Calculated properties

crystal; symmetry; system; method; remark; result
Al2 As2 In1 N1; -; (112̄0) surface slab, around 8 Å in thickness, indices relative to the ordered structure's axes, outermost As exchanged for Sb; r²SCAN; -; E_vac − E_VBM 5.39 eV
tetragonal PdO; -; neutral interstitial lithium atom (Liᵢ), 32-atom supercell, O-rich conditions; r2SCAN+D3(BJ)-ATM; -; formation enthalpy -0.70 eV
Ru1 Ti1 V2; F4̄3m, #216; (110)-oriented surface, film thickness 10.6 Å; r2SCAN+SOC; -; work function 4.51 eV
Hg1 S3 Te3 Zn5; P3m1, #156; indium dopant on a zinc site (In_Zn) (site 1 of 5), 1 out of 15; HSE; doubtful: the moment doesn't fit the electron count, so bands are partly filled on this k-mesh; "theoretical occupied-unoccupied gap 0.000 eV; net spin magnetization integrated over the cell 0.501 Bohr magnetons; highest spin magnetic moment among all atomic sites 0.248 Bohr magnetons"
Sc3PdPt2Sn3; P-62m; -; r²SCAN; -; "reflectance at 589 nm 53.62 %; n(589 nm) 4.105; extinction coefficient κ (λ = 589 nm) 3.057; n(193 nm) 1.511; extinction coefficient κ (λ = 193 nm) 2.251"
TbNiBC; P4/nmm; -; GGA-PBEsol; -; "unit cell dimension a 3.509 Å; cell length c 7.473 Å"
CaAuIn2; Cmcm; (001) surface, 11.3 Å film; HISS+SOC; -; near-Fermi-level density of states (DOS, window half-width ≈ 0.2 eV) 0.499 states/eV per atom
Fe1 Pt1 Sc2; Fm3̄m, #225; neutral platinum on the iron site (Pt_Fe), simulation box of 32 atoms; r²SCAN; -; "average displacement of first-nearest-neighbor atoms away from the defect site 0.041 Å; largest host-atom relaxation distance 0.041 Å"
ordered ZnS₀.₈Se₀.₂; I4̄m2, #119; (100)-oriented surface, film thickness 5.7 Å; r²SCAN; -; conduction band minimum below the vacuum level 3.40 eV
B2 Co1 Ir1 Sr1; I4̄m2, #119; (100)-oriented surface, film thickness 3.7 Å; HSE12s; doubtful; work function 4.57 eV
Cd6 S1 Te5; C222, #21; neutral sulfur on the tellurium site (S_Te) (site 1 of 3), simulation box of 24 atoms; HSE; -; "theoretical largest gap near EF 1.317 eV; theoretical occupied-unoccupied gap 1.317 eV"
H4 Pd1 Rb2; I4/mmm, #139; (100)-oriented surface, film thickness 15.0 Å; PET-OMAD-S (machine-learned potential); -; surface energy σ 0.22 J/m2
johachidolite CaAlB₃O₇; -; neutral boron vacancy defect (Vac_B) (site 1 of 2), pure-element reservoirs, 48-atom supercell; r²SCAN; -; formation enthalpy 11.40 eV
Fe1 Ga3 Sc4; P4/mmm, #123; -; MACE-MPA-0 (machine-learned potential); -; enthalpy of formation -0.51 eV atom⁻¹
Al4 As3 Ga2 N3; P3m1, #156; silicon dopant on an aluminum site (Si_Al) (next to 4 As), 1 out of 12; HSE; doubtful: it includes the strain energy of another functional's geometry; ΔE_sub 1.11 eV
Cd1 Se3 Zn2; P3m1, #156; (112̄0)-oriented surface, film thickness 6.1 Å; PBE0@PBE; -; theoretical smallest valence-to-conduction band gap at the same k-point 3.378 eV